BAs(110) contacted by Zn
functional: r²SCAN with HSE06 band edges
remark: this method failed a lab check: a barrier's change between two contacts on one III–V crystal; this method failed a lab check: a barrier's change between two nitrides or other such compounds on Si or Ge
n-type Schottky barrier: 1.57 eV
p-type Schottky barrier: 0.195 eV

Fm-3m TiN(100) on F-43m LiZnN(100)
functional: r²SCAN+rVV10 with HSE06 band edges
remark: this method failed a lab check: a barrier's change between two metals on one substrate
n-type Schottky barrier: 0.416 eV
p-type Schottky barrier: 1.48 eV

Fm-3m LaS(100) on top of P63/mmc MgMoN2(0001), coincidence cell 3
functional: r²SCAN+rVV10 with HSE06 band edges
remark: this method failed a lab check: a barrier's change between two metals on one substrate
n-type Schottky barrier: 1.32 eV
p-type Schottky barrier: -0.0380 eV

Ca(001) deposited on NaCl(110)
functional: r²SCAN+rVV10 with HSE06 band edges
n-type Schottky barrier: 1.16 eV